Calculated properties

When the aqueous reaction CH3C(O)OOH + H14Si9 (SMILES [SiH2]1[SiH]2[SiH2][SiH]3[SiH2][SiH]1[SiH2][SiH]3[SiH2]2) → CH3COOH + H14OSi9 (SMILES O1[SiH2][SiH]2[SiH2][SiH]3[SiH2][SiH]1[SiH]([SiH2]2)[SiH2]3) (solutes in molecular (undissociated) form, 1 M in pure water, implicit solvation only) is calculated with PBE0-D3(BJ)/SMD//B3LYP-D4 (remark: checked against only a few measurements), the ΔG at 25 °C is -447.9 kJ/mol.
When the reaction H2O + Hf(OH)3(NHHf(OH)3) → Hf(OH)3(NH2) + Hf(OH)4 in aqueous solution (solutes in molecular (undissociated) form, 1 M in pure water, implicit solvation only) is calculated with DLPNO-CCSD(T)/CBS//B3LYP-D4 plus ωB97M-V/SMD solvation (remark: checked against only a few measurements), the ΔG at 25 °C is -66.3 kJ/mol.
We ran LC-ωPBE-D3(BJ)/SMD//B3LYP-D4 on the aqueous reaction with reactants HCl and InCl2(PH2)(H2O) and products PH3 and InCl3(H2O) (solutes in molecular (undissociated) form, 1 M in pure water, implicit solvation only) (remark: checked against only a few measurements) and found that its ΔG at 25 °C is -51.2 kJ/mol.
When the aqueous reaction CH3C(O)OOH + H16Si10 (SMILES [SiH2]1[SiH]2[SiH2][SiH]3[SiH2][SiH]1[SiH2][SiH]([SiH2]2)[SiH2]3) → CH3COOH + H16OSi10 (SMILES O[Si]12[SiH2][SiH]3[SiH2][SiH]([SiH2][SiH]([SiH2]3)[SiH2]1)[SiH2]2) (solutes in molecular (undissociated) form, 1 M in pure water, implicit solvation only) is calculated with LC-ωPBE-D3(BJ)/SMD//B3LYP-D4 (remark: checked against only a few measurements), the ΔG at 25 °C is -399.4 kJ/mol.
We ran PBE0-D3(BJ)/SMD//B3LYP-D4 on the aqueous reaction with reactants HF and Si(OH)3(OHfF3) and products Si(OH)4 and HfF4 (solutes in molecular (undissociated) form, 1 M in pure water, implicit solvation only) (remark: checked against only a few measurements; the continuum hydrates HF too weakly) and found that its ΔG at 25 °C is -35.3 kJ/mol.
When the aqueous reaction H2O + [Si(OH)3(OIn(OH)3)]⁻ → Si(OH)4 + [In(OH)4]⁻ (solutes in molecular (undissociated) form, 1 M in pure water, implicit solvation only) is calculated with ωB97M-V/SMD//B3LYP-D4 (remark: checked against only a few measurements), the ΔG at 25 °C is 21.0 kJ/mol and the electronic energy of reaction is 49.2 kJ/mol.
We ran PBE0-D3(BJ)/SMD//B3LYP-D4 on the aqueous reaction H14F2Si10 (SMILES F[Si]1(F)[SiH]2[SiH2][SiH]3[SiH2][SiH]([SiH2]2)[SiH2][SiH]1[SiH2]3) + H2O → H16F2OSi10 (SMILES O[Si](F)(F)[SiH]1[SiH2][SiH]2[SiH2][SiH2][SiH2][SiH]([SiH2]2)[SiH2]1) (solutes in molecular (undissociated) form, 1 M in pure water, implicit solvation only) (remark: checked against only a few measurements) and found that its ΔG at 25 °C is -61.2 kJ/mol.
We ran DLPNO-CCSD(T)/CBS//B3LYP-D4 plus ωB97M-V/SMD solvation on H3PO4 + Si(OH)3(OSiF3) → Si(OH)3(OP(O)(OH)2) + SiF3(OH) in water (solutes in molecular (undissociated) form, 1 M in pure water, implicit solvation only) (remark: checked against only a few measurements) and found that its ΔG at 25 °C is 7.2 kJ/mol.
We ran ωB97M-V/SMD//B3LYP-D4 on the aqueous reaction CH3C(O)OOH + [SiH2(OH)(BH3)]⁻ → CH3COOH + [SiH2(OH)(OBH3)]⁻ (undissociated molecules at 1 mol/L in pure water, no explicit solvent) (remark: checked against only a few measurements) and found that its ΔG at 25 °C is -480.7 kJ/mol and its electronic energy of reaction is -492.5 kJ/mol.
When the aqueous reaction H2O2 + Sb(OH)2(OSb(OH)2) → Sb(OH)2(OOH) + Sb(OH)3 (undissociated molecules at 1 mol/L in pure water, no explicit solvent) is calculated with DLPNO-CCSD(T)/CBS//B3LYP-D4 plus ωB97M-V/SMD solvation (remark: checked against only a few measurements), the ΔG at 25 °C is 4.2 kJ/mol.
When the aqueous reaction with reactants HF and GeH(OH)(GeH3)2 and products H2O and GeHF(GeH3)2 (solutes in molecular (undissociated) form, 1 M in pure water, implicit solvation only) is calculated with LC-ωPBE-D3(BJ)/SMD//B3LYP-D4 (remark: checked against only a few measurements; the continuum hydrates HF too weakly), the ΔG at 25 °C is -32.4 kJ/mol.
We ran r2SCAN-D4/SMD//B3LYP-D4 on the aqueous reaction with reactants H2O and Ge(OH)3(SGeH3) and products Ge(OH)4 and SH(GeH3) (solutes in molecular (undissociated) form, 1 M in pure water, implicit solvation only) (remark: checked against only a few measurements) and found that its ΔG at 25 °C is 2.4 kJ/mol.